According to DFT-r2SCAN, TiTaNb$_2$C$_2$ (P3m1) has a formation energy of -0.7 eV/atom.
At the DFT-HSE06 level, MgPdGa (I4mm) (remark: doubtful: it includes the strain energy of another functional's geometry) shows a formation energy of -0.7 eV/atom.
According to PET-OMAD-S (machine-learned potential), Zr$_2$TaSe$_4$Te$_2$ (C2/m) has a formation energy of -1.0 eV/atom.
At the MACE-MPA-0 (machine-learned potential) level, InAl3AsBi3 (Amm2) shows a formation energy of 0.0 eV/atom.
At the DFT-PBEsol level, CsVTe$_3$ (C222$_1$) shows a formation energy of -0.6 eV/atom.
At the PET-OMAD-S (machine-learned potential) level, SrAuCuGe$_2$ (I$\bar{4}$m2) shows a formation energy of -0.5 eV/atom.
At the DFT-HSE06 level, HfTiNbSn (P4mm) shows a formation energy of -0.3 eV/atom.
According to DFT-HSE06, Pt2PdGe (Fmmm) has a formation energy of -0.5 eV/atom.
At the DFT-r2SCAN level, YRu$_2$Ga$_2$C (P4/mmm) shows a formation energy of -0.5 eV/atom.
According to PET-OMat-S (machine-learned potential), Hf2InN (P63/mmc) has a formation energy of -1.1 eV/atom.
According to r2SCAN+D3(BJ)-ATM, Mg$_2$ScWS$_6$ (R3) has a formation energy of -1.3 eV/atom.
According to DFT (LDA), ordered Hg$_{0.5}$Zn$_{0.5}$Se (P3m1) (remark: doubtful: it includes the strain energy of another functional's geometry) has a formation energy of -0.4 eV/atom.